Simulation summary

Be4SiN4 (Pmm2) / derived from r2SCAN and from AFQMC on cohesion (with the RPA's size correction) / AFQMC cohesive energy density 0.743 eV/Å³
alpha-LiAlO2 (R-3m) / derived from r2SCAN and from AFQMC on cohesion (with the RPA's size correction) / AFQMC cohesive energy density 0.713 eV/Å³